| Formula | Space group | Functional | Result | expt. |
|---|---|---|---|---|
| potassium thallium telluride (K2TlTe2) | #72 | r2SCAN+rVV10 | centroid of the occupied Te 5s PDOS (EF = 0) -10.59 eV; number of electrons in occupied 5p states per Te atom 4.8; centroid of the occupied Te 5p PDOS (EF = 0) -1.91 eV | - |
| SrMg2TcN4 | Pmn21 | r²SCAN | mh* along c 3.8 m0; hole effective mass along a 4.8 m0; b-axis hole mass mh,b 10 m0 | - |
| CsLiMoO4 | F-43m | r²SCAN | shortest Mo–O bond length 1.76 Å; shortest Li–O bond length 1.88 Å; shortest Cs–O bond length 3.50 Å | - |
| lithium yttrium magnesium chloride (LiYMgCl6) | #163 | r²SCAN | mean Bader charge on lithium atoms 0.93 e; mean Bader charge on yttrium atoms 2.19 e; mean Bader charge on magnesium atoms 1.74 e; mean Bader charge on chlorine atoms -0.81 e | - |
| sodium vanadium bromide (Na2V3Br8) | #166 | r2SCAN+U+rVV10 | number of electrons in occupied 3d states per V atom 3.7; normalized first moment of the occupied V 3d projected density of states about the VBM -0.85 eV; number of electrons in occupied 4p states per Br atom 5.5; normalized first moment of the occupied Br 4p projected density of states about the VBM -3.07 eV | - |
| Sc4In intermetallic | #139 | r²SCAN | number of electrons in occupied 3d states per Sc atom 1.8; centroid of the occupied Sc 3d PDOS (EF = 0) -1.05 eV; number of electrons in occupied 5s states per In atom 1.2; centroid of the occupied In 5s PDOS (EF = 0) -5.87 eV; number of electrons in occupied 5p states per In atom 2.6; centroid of the occupied In 5p PDOS (EF = 0) -2.42 eV | - |
| Mn4ZnC2P | #187 | r²SCAN | lightness (L*) 78; redness (a*) 1; colour coordinate b* 5; CIELAB chroma 6 | - |
| Sc4ZrZn intermetallic | #123 | r²SCAN | cell volume per atom 22.6 Å³/atom | - |
| lithium platinum oxide (Li4Pt3O8) | #166 | r2SCAN shifted to the HSE06 gap | refractive index in the long-wavelength limit 2.21; high-frequency dielectric constant 4.89; refractive index n (λ = 589 nm) 2.29; double refraction at long wavelengths 0.216; optical anisotropy Δn (589 nm) 0.237; Abbe number (νd) 21 | - |
| Ba17Ca12 | I-43m | r²SCAN | magnetic moment per atom 0.05 μB per atom | - |
| Sr2Cu3Ga5 intermetallic | #115 | r²SCAN | formation energy -0.33 eV per atom | - |
| post-perovskite Fe2O3 | #63 | GW (G₀W₀@r2SCAN) | calculated band gap Eg 1.56 eV | Fe2O3 (hematite, R-3c): band gap = 2.2 eV (direct) |
| Nb3Cr intermetallic | #166 | r²SCAN | volume scaling exponent of the magnetic moment 3.25; K 144 GPa | - |
| RhAu2Zn6 intermetallic | #12 | r²SCAN | bulk modulus K 136 GPa | - |
| Ba2Ta2O7 | C2/m | r²SCAN | modulus of elasticity in shear 15.7 GPa; Young's modulus 43.0 GPa; Poisson's ratio σ 0.37; mass density 5.52 g cm⁻³; K 52.6 GPa; universal anisotropy index A^U 4.3 | - |
| VCoGe | Pnma | HSE | largest eigenvalue of the hole effective mass tensor 1.9 m0; density-of-states mass md* for holes 3.0 m0; effective valence band density of states (300 K) 1.3e+20 cm^-3 | - |
| MgPdZn2 intermetallic | #59 | r²SCAN | C44 7.4 GPa; C55 43.0 GPa; C66 28.8 GPa | - |
| potassium thallium magnesium bromide (KTlMgBr6) | #163 | r2SCAN+rVV10 | mean Bader charge on potassium atoms 0.86 e; mean Bader charge on thallium atoms 1.18 e; mean Bader charge on magnesium atoms 1.71 e; mean Bader charge on bromine atoms -0.62 e | - |
| YZrRuIr intermetallic | #99 | r²SCAN | DOS at the Fermi level (SOC included) 0.27 per eV per atom; atomisation energy per atom including spin-orbit effects 6.28 eV per atom | - |
| KNi3(CO3)4 | #155 | r2SCAN+U | cell volume per atom 10.3 Å³/atom | - |
| rubidium potassium molybdenum selenide (RbKMoSe4) | #11 | r2SCAN+rVV10 | electric field gradient Vzz at Rb 0.94 ×10²¹ V/m²; Rb quadrupolar asymmetry parameter ηQ 0.97; magnitude of CQ(Rb) 3.04 MHz; highest NQR transition frequency for Rb 1.75 MHz; electric field gradient Vzz at K 1.16 ×10²¹ V/m²; K quadrupolar asymmetry parameter ηQ 0.71 | - |
| hafnium zirconium silicide (HfZrSi2) | #31 | r²SCAN | lightness (L*) 75; redness (a*) 2; colour coordinate b* 5; CIELAB chroma 6 | - |
| TlCr(SeO4)2 | #147 | r²SCAN | basal-plane hole effective mass 15 m0 | - |
| YVFe11 | Imm2 | r²SCAN | mean Bader charge on yttrium atoms 1.67 e; mean Bader charge on vanadium atoms 0.84 e; mean Bader charge on iron atoms -0.23 e | - |
| FrCm2Cl8 | #65 | HSE | calculated band gap Eg 0.00 eV | - |
| C14H14O3P2S | P-1 | r2SCAN+rVV10 | number of electrons in occupied 2p states per O atom 4.9; normalized first moment of the occupied O 2p projected density of states about the VBM -3.49 eV; number of electrons in occupied 3p states per S atom 3.9; normalized first moment of the occupied S 3p projected density of states about the VBM -2.38 eV | - |
| actinium zinc cobalt oxide (Ac2ZnCoO6) | #225 | r2SCAN+U | me* 0.68 m0 | - |
| WMnRuAl intermetallic | #216 | r²SCAN | g(EF) 0.14 per eV per atom | - |
| C18H20Ag2N4O6S2 | #2 | r2SCAN+rVV10 | calculated smallest direct band-gap energy Eg,dir 2.51 eV | - |
| BaRuIn3 | Pm-3m | r²SCAN | number of electrons in occupied 5p states per In atom 2.1; centroid of the occupied In 5p PDOS (EF = 0) -2.58 eV | - |
| La2Si2I | Imma | r2SCAN+rVV10 | nearest-neighbour Si–Si distance 2.40 Å; shortest La–Si bond length 3.07 Å; shortest La–I bond length 3.40 Å | - |
| Ba3MnSb2O9 | #164 | r2SCAN+U | energy above the convex hull 0.0 meV per atom; mass density 6.76 g cm⁻³; E_form (SOC) -2.475 eV per atom | - |